| compound | space group | system | method | result |
|---|---|---|---|---|
| Hf(CN2)2 | Pbcn | - | r2SCAN+rVV10 | heat of formation -0.64 eV/atom |
| ZrRhSn | P-62c | - | r²SCAN | magnetic moment per atom 0.00 μB/atom |
| Ti6Co7Al16 | Fm-3m | - | r²SCAN | largest local moment 0.32 Bohr magnetons; net magnetization 0.11 T; absolute spin polarisation at the Fermi level 51 % |
| MgCoO2 | P4/mmm | double counting: following, bands: pbesol, kelvin: 600 | PBEsol+DMFT at 600 K, paramagnetic | DMFT band gap in the paramagnetic phase 3.9 eV; largest long-lived local moment along one axis in paramagnetic DMFT 2.86 Bohr magnetons; largest instantaneous local magnetic moment along one axis from DMFT 2.88 Bohr magnetons |
| CuMnGaSe3 | I-42d | - | r2SCAN+rVV10 | magnetic moment per atom 0.00 μB/atom |
| Cs2RuO4 | Pnma | - | r²SCAN | largest local moment 0.79 Bohr magnetons; net magnetization 0.00 T; magnetic energy difference ΔE = E_other − EFM (lowest-energy other order) -3 meV per magnetic atom |
| TaNbTc2 | Fm-3m | (210) surface | r²SCAN | electron work function 4.04 eV |
| NiMnIn2O6 | P21/c | transition: Curie | HSE06 fit to orders, Monte Carlo | TC from Jij fitted to HSE06 energies of spin configurations 74 K |